Computed values

When a (100) slab of TaOCl2 (C2/m, no. 12) is calculated with r²SCAN+rVV10, the valence band maximum below the vacuum level is 5.97 eV.
We ran HSE06+D3 on ordered K0.5Li0.5BiO3 (P-31m, no. 162) and found that its calculated smallest direct gap is 3.41 eV, its density ρ is 5.86 g cm⁻³ and its ΔE vs. competing phases is 62 meV/atom.
When a (001) slab of SrB4N4Te (P2_1/m, no. 11) is calculated with r²SCAN+rVV10, the surface energy is 0.15 J/m2.
We ran RPBE against the same mixture on Ta4N5 (tantalum nitride) (I4/m, no. 87) (compare: mixture) and found that its ΔE_RPBE vs. competing-phase mixture is 42 meV/atom.
We ran HSE (33% exact exchange) defect energies in mass action on GaAs, doped with 10^20.5 cm⁻³ Be, grown at 900 °C with anion share 0.7 and found that its log10 p (cm^-3) is 20.38 and its supersaturation Δμ is 0.270 eV.
We ran DFT-r2SCAN on AlB (aluminum boride) (R-3m, no. 166) and found that its calculated Eg is 0.00 eV.
We ran DFT-r2SCAN on Sr2ScGaO5 (strontium scandium gallium oxide) (Ima2, no. 46) and found that its density ρ is 4.82 g cm⁻³, its ΔE vs. competing phases is -29 meV/atom and its energy of cohesion is 5.82 eV per atom.
We ran r²SCAN, with faces that a learned potential relaxed and DFT didn't on the Au-Zr-Al compound Au2ZrAl (Fm-3m, no. 225) (face: (1 1 1)) and found that its nanoparticle formation energy ΔEf at a size of 5 nm, using slab models relaxed only with a machine-learned interatomic potential is -0.350 eV per atom.